{"formula": "merenskyite (PdTe2)", "xc": "r2SCAN+rVV10", "volumetric mass density [g/cm^3]": 8.18, "energy relative to competing phases [meV atom⁻¹]": -52, "E_coh [eV per atom]": 3.50, "total density of states (TDOS) at EF [per eV per atom]": 0.47, "measured": "density = 8.33 g/cm³ (Cd(OH)2 (C6) type, single crystal, pycnometry)"}
{"formula": "Sr3CuZr4(AsO4)8", "sg": "P1, no. 1", "xc": "GGA-PBEsol", "volumetric mass density [g/cm^3]": 4.23, "energy relative to competing phases [meV atom⁻¹]": 80}
{"formula": "YSc2N3", "sg": "P-3m1", "xc": "r²SCAN", "volumetric mass density [g/cm^3]": 4.91, "energy relative to competing phases [meV atom⁻¹]": 55, "E_coh [eV per atom]": 6.47}
{"formula": "Pd5Cd3", "sg": "Cmmm, no. 65", "xc": "r²SCAN", "volumetric mass density [g/cm^3]": 11.00, "energy relative to competing phases [meV atom⁻¹]": -1, "E_coh [eV per atom]": 3.36, "total density of states (TDOS) at EF [per eV per atom]": 0.29}
{"formula": "MgNi6Si4", "sg": "R-3m, no. 166", "xc": "r²SCAN", "volumetric mass density [g/cm^3]": 6.32, "energy relative to competing phases [meV atom⁻¹]": 98, "E_coh [eV per atom]": 4.80, "total density of states (TDOS) at EF [per eV per atom]": 0.46}
{"formula": "La2Y3Ru2", "sg": "C2/c, no. 15", "xc": "r²SCAN", "volumetric mass density [g/cm^3]": 6.39, "energy relative to competing phases [meV atom⁻¹]": -20, "E_coh [eV per atom]": 5.02, "total density of states (TDOS) at EF [per eV per atom]": 0.94}
{"formula": "Sn2(PO4)Cl", "sg": "Ama2", "xc": "r²SCAN", "volumetric mass density [g/cm^3]": 4.27, "energy relative to competing phases [meV atom⁻¹]": -10, "E_coh [eV per atom]": 4.64}
{"formula": "Ba3Bi4O12", "sg": "Im-3m, no. 229", "xc": "r²SCAN", "volumetric mass density [g/cm^3]": 7.61, "energy relative to competing phases [meV atom⁻¹]": 22, "E_coh [eV per atom]": 4.31, "total density of states (TDOS) at EF [per eV per atom]": 0.08}